DFT results

bare Al(111), ordered monolayer of the amine C6H7N (R-NH2 → RNH2*, R = phenyl), 4.84 molecules per nm², 2 per cell by r²SCAN+rVV10 on rev-vdW-DF2 geometries (remark: not checked against measurements) -> work function of the uncoated surface 4.16 eV
Ir(111) (clean surface), ordered monolayer of the alkyne C8H6 (R-C≡CH → RCC* + ½ H2, R = phenyl), molecular coverage 4.49 nm⁻², 2 per periodic cell by BEEF-vdW on rev-vdW-DF2 geometries (remark: not checked against measurements) -> work function of the uncoated surface 5.72 eV